CoFe2Mn2(010) surface (space group Fmmm, no. 69), slab thickness = 5.9 Å by r2SCAN => electronic DOS in a window of about ±0.2 eV centered on the Fermi energy 0.846 states/eV per atom, DOS spin polarization near EF -55.97 %, maximum local spin moment 4.034 μ_B
CuBa2N2 (space group I4/mmm, no. 139) by LDA => electronic DOS in a window of about ±0.2 eV centered on the Fermi energy 0.729 states/eV per atom